r2SCAN gives cryolite-type Na$_{3}$AlH$_{6}$ an electronic contribution to the dielectric constant of 3.08, an ionic contribution to the dielectric constant of 6.03, a refractive index of 1.75, a birefringence Δn of 0.004, a sub-gap reflectivity R of 0.075 and an electronic polarizability of 10.9 Å³ per formula unit.